Simulation summary

r²SCAN gives an Ir dopant on a Ga site (Ir_Ga) in gallium nitride (GaN) (charge +2, atom: Ga with 4 N at 1.92 to 2.02 Å, 3.2 Å from the defect) a ground-state q_Bader(Ga) of 1.61 e and a defect-induced change in the Bader charge on gallium of 0.00 e.

r2SCAN on r2SCAN+rVV10 geometries gives a surface Ga atom (bonded to 3 O, and to Cl of the adsorbate; 0.2 Å below the adsorbate-free surface's top heavy atom) beside reacted AlMe2Cl (split into CH3AlCl (on Ga and O) and CH3 (on Ga)) on clean (010) surface of β-Ga2O3 (adsorbed at an areal density of 0.73/nm²) (remark: the surface is metastable, as it has a lower form; other products may be lower) a ground-state partial charge on Ga from Bader analysis of 1.82 e and a Bader charge of Ga with the core hole (hole charge included) of 2.19 e.

r²SCAN predicts that Ga migration by the vacancy mechanism in TaN [P-62m] (on Ta's site, paired with a vacancy of Ta) has a Bader atomic charge of gallium in the transition-state configuration of 1.65 e, a transition-state gallium magnetic moment of 0 Bohr magnetons, a relaxation volume ΔV_rel at the transition state of -2.0 Å3 and a minimum Ga-N distance at the transition state of 2.12 Å.

r²SCAN gives a Mg dopant on a Ga site next to a Li interstitial defect (Mg_Ga–Li_i) in gallium arsenide (GaAs) (defect charge of 0) an avg. Bader charge (2 Ga sites, 5.9 Å from defect center) of 0.68 e.